Computed values

amorphous InZnO_x (In/Zn = 5/1), In atom (with a share of the trapped electrons; neighbours O at 2.14, 2.16, 2.17 and 2.18 Å; nearest metal In at 3.05 Å; 5.47 Å from the defect) at interstitial H (charge -1; as a hydroxyl; nearest metals In at 2.6 Å, In at 2.7 Å, In at 2.7 Å, In at 3.0 Å and In at 3.1 Å) by LAK on r2SCAN geometries (remark: such values missed their lab check, which had only other elements; a learned potential made the glass; it may ionize in a larger cell; metals trap two of the electrons, and in HSE06 such forms are almost never as stable as charge +1; includes a lasting rearrangement of the glass) → quadrupole coupling C_Q of ¹¹⁵In -91 MHz, field-gradient asymmetry η 0.40
amorphous InZnO_x (In/Zn = 1/3), In atom (neighbours O at 2.07, 2.10, 2.17 and 2.21 Å; H at 1.82 Å; nearest metal Zn at 3.13 Å; 1.82 Å from the defect) at an O vacancy holding two H (charge 0; as two H on metals; the missing O was bonded to 1 In and 3 Zn; nearest metals In at 2.0 Å, Zn at 2.1 Å, Zn at 2.1 Å, Zn at 2.3 Å and In at 3.3 Å) by HSE06 on r2SCAN geometries (remark: such values missed their lab check, which had only other elements; a learned potential made the glass; the sign means little, as η is near 1) → quadrupole coupling C_Q of ¹¹⁵In -186 MHz, field-gradient asymmetry η 0.98